First-principles data

Crystal; Space group; System; Functional; Remark; Result; expt.
K2SnO3; Pnma; -; r2SCAN+rVV10; -; "shear modulus 25 GPa; E-modulus 66 GPa"; -
Tb2PtAl4Si2; I4/mmm, no. 139; -; phonons alone in r2SCAN, at 300 K; -; electron MFP at 300 K from r²SCAN 7.7 nm; -
1T-ZrS2; P-3m1, no. 164; -; r2SCAN+rVV10; -; "density 3.76 g/cm^3; energy relative to competing phases -55 meV per atom; cohesive energy 5.84 eV per atom"; density 3.82 g/cm³ (pycnometry), cohesive energy 5.98 eV per atom (heats of formation)
Sn3GeO8; Immm, no. 71; -; r2SCAN+rVV10; -; magnetic moment per atom 0.00 μB/atom; -
Ag3(SO4)F; P-43m; -; rev-vdW-DF2; -; computed energy band gap 0.67 eV; -
delafossite LuAgO2; R-3m; -; HSE06; -; cell volume per atom 15.8 Å³ per atom; -
Zr2NTe; R3m, no. 160; -; r²SCAN; -; K_0 143 GPa; -
BiScSe; Pnma, no. 62; -; r²SCAN; -; magnetic moment per atom 0.00 μB/atom; -
Mg2HgZn2Se5 (30-1) surface; C2, no. 5; -; r²SCAN; -; E_surf 0.42 J m-2; -
Ta2Si; I4/mcm, no. 140; -; r²SCAN; -; formation energy per atom -0.61 eV per atom; formation enthalpy -125.6 kJ/mol (tetragonal)
Cu2BeSnTe4; I-42m; -; r²SCAN; -; magnetic moment per atom 0.00 μB/atom; -
Zr4Zn2N; Fd-3m, no. 227; -; r2SCAN, from the optical spectrum; -; intraband plasma energy ħω_p 1.69 eV; -
Zr2Ta2C3; R-3m; -; r²SCAN; -; "density 10.28 g/cm^3; energy relative to competing phases 6 meV per atom; cohesive energy 8.03 eV per atom; DOS(E_F) 0.23 per eV per atom"; -
SrCaCd4; P6/mmm, no. 191; -; r2SCAN with the coupling to phonons; -; γ (r2SCAN) 13.82 mJ/(mol K²); -
Sc3Rh2Ga9; Immm, no. 71; -; r²SCAN; -; "r2SCAN plasma frequency 3.13 eV; ρ(300 K) for 8 nm × 8 nm wire from r2SCAN 58.6 micro-ohm cm; electrical resistivity due to phonon scattering at 77 K, calculated with Ziman's formula and the r2SCAN functional 6.78 micro-ohm cm; Drude mean free time of electrons at 300 K from the r2SCAN functional 11.7 fs; temperature coefficient of resistivity (TCR) due to electron-phonon scattering at 300 K 0.361 % per K; ρ_max/ρ_min over crystal directions in r2SCAN 1.87"; -
SrZnO2; Pmc21; -; HSE06, of the electrons alone, at long wavelengths; -; "optical birefringence 0.060; refractive index n 1.877"; -
BaMg2F6; P4/mmm; -; DD-r2SCANH with spin-orbit coupling; -; E_g^dir − E_g (DD-r2SCANH) 0.12 eV; -
Bi2O2S (010) surface; Pnnm, no. 58; -; r2SCAN+rVV10; -; E_surf 0.66 J m-2; -
BeSiAsP; Cc, no. 9; -; HSE06; -; formation energy per atom -0.37 eV per atom; -
LaY3Sc4O12; Pm, no. 6; -; r2SCAN+rVV10; -; "shear modulus 89 GPa; E-modulus 229 GPa"; -
Cu2InBS4; I-4; -; r²SCAN; -; cell volume per atom 17.5 Å³ per atom; -
Mg2HgSe3; Cc, no. 9; -; strained cells' stresses (r2SCAN+rVV10); -; longitudinal elastic modulus (AMSET input) 72 GPa; -
Ti2Tc3; I4/mmm; -; r2SCAN, from the Fermi surface; -; average plasma frequency 5.05 eV; -
TmIr3Ge7; R-3c, no. 167; -; r²SCAN; only rough, in a semimetal; principal plasma energy ratio ħω_p,mid/ħω_p,max 1; -
Li6Mg; R-3, no. 148; -; r²SCAN; -; magnetic moment per atom 0.00 μB/atom; -
HgZn2Se3; Cc; -; strained cells' levels (r2SCAN, without spin-orbit coupling); -; hole deformation potential 2.4 eV; -
B3 BeTe; -; -; r²SCAN; -; "κ_lat along the a axis at 300 K from the phonon Boltzmann equation in r2SCAN 77.79 W m-1 K-1; lattice contribution to the thermal conductivity along b at 300 K (Boltzmann transport, r2SCAN meta-GGA) 77.79 W m-1 K-1; lattice thermal conductivity κ_L in the c direction at 300 K from the phonon BTE with the r2SCAN functional 77.79 W m-1 K-1; Λ at κ_cum/κ_L = 0.5 (r2SCAN phonon BTE, 300 K) 164.3 nm; direction-averaged phonon thermal conductivity of the isotopically pure crystal at 300 K from the Boltzmann transport equation with r2SCAN 154.48 W m-1 K-1; r2SCAN BTE 4ph share of heat-carrying phonon scattering at T = 300 K 10.1 %"; -
Ti6MoCo5; Immm; gap: HSE06, wavelength: 193, period: 100, width: 30, height: 150; r2SCAN, with independent particles; -; "refractive index n of the film at 193 nm 0.89; film k at 193 nm 2.34"; -
chalcopyrite MgSnP2; -; -; r2SCAN+rVV10; -; "κ_lat along the a axis at 300 K from the phonon Boltzmann equation in r2SCAN 17.90 W m-1 K-1; lattice contribution to the thermal conductivity along b at 300 K (Boltzmann transport, r2SCAN meta-GGA) 17.90 W m-1 K-1; lattice thermal conductivity κ_L in the c direction at 300 K from the phonon BTE with the r2SCAN functional 20.30 W m-1 K-1; Λ at κ_cum/κ_L = 0.5 (r2SCAN phonon BTE, 300 K) 240.8 nm; direction-averaged phonon thermal conductivity of the isotopically pure crystal at 300 K from the Boltzmann transport equation with r2SCAN 19.73 W m-1 K-1; r2SCAN BTE 4ph share of heat-carrying phonon scattering at T = 300 K 8.3 %"; -
Fe5Ir4; I4/mmm; gap: HSE06; an index that was given by hand; with an index that was given by hand; "best focus (BF) difference between two pitches on the photomask 10.9 nm; thickness for OD 3 at 193 nm 77 nm; contrast for dense lines and spaces on the mask 95.2 %; refractive index n of the film at 193 nm 1.18; film k at 193 nm 1.45"; -
Rb2SnAs2O6; P-3m1, no. 164; -; r2SCAN+rVV10; -; magnetic moment per atom 0.00 μB/atom; -
β-LiGaO2; -; -; HSE06; -; computed energy band gap 5.09 eV; band gap 5.2 eV